Q: What does DD-PBE0 on HSE06 geometries give for Au on Si's site next to interstitial F in diamond cubic Si (space group Fd-3m) (charge -1, spin 1/2, about Cs symmetry, nucleus: Si with 4 Si at 2.34 to 2.36 Å, 7.75 Å from the atom with the most spin, mean of 2 alike) (remark: sensitive to the k-mesh; the isotropic part lacks core polarization)?
A: The isotropic ²⁹Si hyperfine parameter A_iso is -12.8 MHz and the b(²⁹Si) (A∥ = a + 2b) is -2.01 MHz.